Simulation summary

Crystal; Case; Method; Remark; ΔE_mix vs. isostructural 2D Sb2Te3 and 2D Sb2S3 [meV atom⁻¹]
ordered Sb2Te2.5S0.5; 2D slab; PBE+D3; doubtful: it includes the strain energy of another functional's geometry; 14.24
ordered Sb2Te0.5S2.5; 2D slab; PET-MAD-S 1.6 (machine-learned potential); doubtful: it relaxed to a cell whose proportions differ from the given one's by over 8%; 36.97